{"compound": "MgAg2GeS4", "space_group": "I-42m", "method": "TM", "harmonic mean of the directional hole effective masses [m_0]": 0.491}
{"compound": "RbMgAuS₂", "space_group": "Cmme, no. 67", "method": "SOGGA", "remark": "doubtful", "harmonic mean of the directional hole effective masses [m_0]": 0.409}
{"compound": "Mg7Se6Te", "space_group": "R3m", "method": "DFT-PBEsol", "harmonic mean of the directional hole effective masses [m_0]": 0.492, "VRH shear modulus G [GPa]": 14.35, "E_Hill [GPa]": 38.95, "c11 [GPa]": 69.46, "c12 [GPa]": 35.47}
{"compound": "BaPdH₂", "space_group": "R-3m, no. 166", "method": "BEEF-vdW", "harmonic mean of the directional hole effective masses [m_0]": 0.473, "VRH shear modulus G [GPa]": 7.51, "E_Hill [GPa]": 20.63, "c11 [GPa]": 51.63, "c12 [GPa]": 21.46}
{"compound": "Mg3HgS4", "space_group": "P-43m", "method": "DFT (LDA)", "remark": "doubtful", "harmonic mean of the directional hole effective masses [m_0]": 0.503}
{"compound": "Al₃P₂As", "space_group": "I-4m2, no. 119", "method": "DFT (LDA)", "harmonic mean of the directional hole effective masses [m_0]": 0.300}
{"compound": "Zn4SSe2Te", "space_group": "Pmm2", "method": "TASK", "remark": "doubtful", "harmonic mean of the directional hole effective masses [m_0]": 0.457}
{"compound": "SrCaMgTeO₆", "space_group": "Cm, no. 8", "method": "optPBE-vdW", "remark": "doubtful", "harmonic mean of the directional hole effective masses [m_0]": 1.921}
{"compound": "BaZn₂O₃", "space_group": "Immm, no. 71", "method": "DFT-r2SCAN", "harmonic mean of the directional hole effective masses [m_0]": 0.940}
{"compound": "AgZn₂AlSe₃S", "space_group": "Cm, no. 8", "method": "DFT-PBEsol", "harmonic mean of the directional hole effective masses [m_0]": 0.325, "VRH shear modulus G [GPa]": 24.57, "E_Hill [GPa]": 65.63, "maximum phonon frequency at Γ (simulation cell) [cm-1]": 408.8, "enthalpy of mixing ΔH_mix from the I-42m end members AgZn₂AlSe₄ and AgZn₂AlS₄ [meV atom⁻¹]": 3.672, "ν_VRH": 0.336}
{"compound": "SbNTe", "space_group": "P2₁/c, no. 14", "method": "rVV10", "harmonic mean of the directional hole effective masses [m_0]": 0.238}
{"compound": "Hg₂At₃Br", "space_group": "Cm, no. 8", "method": "TASK", "remark": "doubtful", "harmonic mean of the directional hole effective masses [m_0]": 1.459}
{"compound": "Li2LaYSe4", "space_group": "P2/m", "method": "DFT-PBEsol", "harmonic mean of the directional hole effective masses [m_0]": 0.671, "VRH shear modulus G [GPa]": 23.88, "E_Hill [GPa]": 60.37, "ν_VRH": 0.264, "longitudinal acoustic velocity (polycrystalline average) [km/s]": 3.896}
{"compound": "Mg2Bi2S4BrCl", "space_group": "Cm", "method": "DFT-PBEsol", "harmonic mean of the directional hole effective masses [m_0]": 1.062, "VRH shear modulus G [GPa]": 25.37, "E_Hill [GPa]": 63.48, "ν_VRH": 0.251, "longitudinal acoustic velocity (polycrystalline average) [km/s]": 3.836}
{"compound": "K₂Li₂SeTe", "space_group": "P4mm, no. 99", "method": "DFT-PBEsol", "remark": "doubtful", "harmonic mean of the directional hole effective masses [m_0]": 0.866}
{"compound": "CsCN", "space_group": "Pmmn, no. 59", "method": "DFT (LDA)", "harmonic mean of the directional hole effective masses [m_0]": 1.713}